Computed values

## methylated amorphous SiO2 as a model for SiOCH, with 2.8 Si–CH3 nm⁻² and 1.4 OH nm⁻², chlorotrimethylsilane adsorbed, simulation cell cross-section 1.45 nm²
transition-state theory on r2SCAN+rVV10 results
remark: not checked against measurements; one patch of a glass that a learned potential made; the slab may have a lower form
E_a(molecular desorption, 250 °C) in the Arrhenius rate law: 0.50 eV
log₁₀ of the Arrhenius prefactor for desorption of the intact molecule, in s⁻¹, at 250 °C: 16.3
base-10 logarithm of the rate constant for desorption of the intact molecule in s⁻¹ at 150 °C: 10.3
base-10 logarithm of the rate constant for desorption of the intact molecule in s⁻¹ at 250 °C: 11.5
base-10 logarithm of the rate constant for desorption of the intact molecule in s⁻¹ at 350 °C: 12.2
base-10 logarithm of the rate constant for desorption of the intact molecule in s⁻¹ at 450 °C: 12.8